r2SCAN run on KNa2BrF2 (#123) finished: average volume per atom = 20.1 Å³/atom